Computed values

Bi4Sb2Se3Te6 (Cm), sheet, 1 layer by PBE+D3(BJ) -> enthalpy of formation -0.17 eV atom⁻¹
LaInO3 (R-3c, #167) by SevenNet-0 (machine-learned potential) -> enthalpy of formation -2.51 eV atom⁻¹
HfSTe (P3m1), sheet, 1 layer by r2SCAN+rVV10+SOC (remark: doubtful: it includes the strain energy of another functional's geometry) -> enthalpy of formation -1.33 eV atom⁻¹
HfZr3Sn4S16 (P2/m, #10) by r²SCAN -> enthalpy of formation -1.09 eV atom⁻¹
SnSi5 (P2/m, #10) by revPBE (remark: doubtful: it includes the strain energy of another functional's geometry) -> enthalpy of formation 0.10 eV atom⁻¹
ZrTi3S5O3 (Amm2, #38) by MACE-MPA-0+D3(BJ) (machine-learned potential) -> enthalpy of formation -1.95 eV atom⁻¹
HfZrSn4S8Se4 (Cm, #8) by PET-OMat-S+D3(BJ) (machine-learned potential) -> enthalpy of formation -0.83 eV atom⁻¹
Ni2Cu3 (Immm, #71) by PBE -> enthalpy of formation 0.02 eV atom⁻¹
WTa (Ama2) by r²SCAN -> enthalpy of formation 0.08 eV atom⁻¹
CaMg2I6 (C2/m, #12), isolated sheet, number of layers: 1 by PBE+D3 (remark: doubtful: it includes the strain energy of another functional's geometry) -> enthalpy of formation -1.45 eV atom⁻¹
Na2TaNbS6 (R3, #146) by PBE -> enthalpy of formation -0.93 eV atom⁻¹
TiNbGe2 (Cmmm, #65) by MACE-MPA-0 (machine-learned potential) -> enthalpy of formation -0.35 eV atom⁻¹
Ta5VN6 (P-6, #174) by PBEsol -> enthalpy of formation -1.33 eV atom⁻¹
K2ZnS2O6 (R-3m, #166) by SevenNet-0 (machine-learned potential) -> enthalpy of formation -1.59 eV atom⁻¹
WZr3Se8 (Pmm2) by PBE (remark: doubtful: it includes the strain energy of another functional's geometry) -> enthalpy of formation -0.99 eV atom⁻¹
Sr2SbVO6 (Amm2) by r²SCAN (remark: doubtful: it includes the strain energy of another functional's geometry) -> enthalpy of formation -2.48 eV atom⁻¹
SnGeTi2O8 (P3) by SevenNet-0 (machine-learned potential) -> enthalpy of formation -2.28 eV atom⁻¹
Ge2Sb2Se5 (Cm, #8) by r²SCAN (remark: doubtful: it includes the strain energy of another functional's geometry) -> enthalpy of formation -0.17 eV atom⁻¹
ReCoSi2 (P21, #4) by PBEsol -> enthalpy of formation -0.47 eV atom⁻¹
NaAlF4 (Cmcm, #63) by r²SCAN -> enthalpy of formation -3.64 eV atom⁻¹
NaLiAl2Si4O12 (C2) by PBEsol -> enthalpy of formation -2.87 eV atom⁻¹
M'-LuTaO4 (P2/c) by r²SCAN -> enthalpy of formation -3.55 eV atom⁻¹
RbC8 (P6/mmm) by LDA -> enthalpy of formation -0.06 eV atom⁻¹; vs experimental value: RbC8 (Fddd): formation enthalpy = -11.6 kcal/mol (298 K)
silver subfluoride (Ag2F) (P-3m1) by PET-MAD-S 1.6 (machine-learned potential) -> enthalpy of formation -0.85 eV atom⁻¹; vs experimental value: formation enthalpy = -50.3 kcal/mol, or -0.727 eV/atom